{"formula": "monoclinic AlK3Te3", "sg": "P2_1/c", "xc": "r2SCAN+rVV10", "single-crystal elastic constant C44 [GPa]": 5.1, "single-crystal elastic constant C55 [GPa]": 9.8, "single-crystal elastic constant C66 [GPa]": 3.0, "single-crystal elastic constant C15 [GPa]": 2.6, "single-crystal elastic constant C25 [GPa]": -3.4, "single-crystal elastic constant C35 [GPa]": 2.3}
{"formula": "tetragonal CaGePt2Si", "sg": "P4/nmm", "xc": "DFT (r2SCAN)", "bulk modulus [GPa]": 129}
{"formula": "triclinic C12H15CuN3O5", "sg": "P-1", "xc": "r2SCAN+rVV10", "electron density-of-states effective mass [m_e]": 11, "effective density of states in the conduction band at room temperature [cm^-3]": 9.1e+20, "energy separation to the next conduction band of the same spin [eV]": 0.59, "density of states effective mass of holes [m_e]": 19, "valence band effective density of states Nv at room temperature [cm^-3]": 2e+21, "energy offset ΔE to the next same-spin valence band [eV]": 0.42}
{"formula": "tetragonal Cu4Ge3La2Pd", "sg": "P-4m2", "xc": "DFT (r2SCAN)", "distance between the nearest copper and germanium atoms [Å]": 2.40, "distance between the nearest palladium and copper atoms [Å]": 2.50, "distance between the nearest lanthanum and germanium atoms [Å]": 3.24}
{"formula": "orthorhombic MgPtZn", "sg": "Cmcm", "xc": "DFT (r2SCAN)", "bare conduction-electron plasma energy Ep [eV]": 6.93, "lowest principal unscreened plasma frequency [eV]": 5.46, "lowest plasmon energy [eV]": 12.06, "negative of the ratio of the real to the imaginary part of the permittivity at 633 nm": 1.3, "opaque-surface solar absorptance α_sol [%]": 27, "visible light transmittance of a 10 nm film [%]": 39}
{"formula": "monoclinic F8Pu2Zn", "sg": "C2/m", "xc": "DFT (r2SCAN)", "formation energy relative to the convex hull [meV atom⁻¹]": 89, "atomisation energy per atom [eV per atom]": 5.03, "density [g/cm³]": 7.28, "DFT+SOC formation energy [eV per atom]": -3.644}
{"formula": "monoclinic Ag3LaSi2", "sg": "C2/m", "xc": "DFT (r2SCAN)", "imaginary part of the dielectric constant due to interband transitions at 3 eV": 11, "imaginary part of the dielectric constant due to interband transitions at 5 eV": 8.1}
{"formula": "monoclinic Ni2S3V", "sg": "P2_1/m", "xc": "r2SCAN with spin–orbit coupling", "MAE per unit volume [MJ/m³]": 0.21, "MAE [meV per magnetic atom]": 0.042}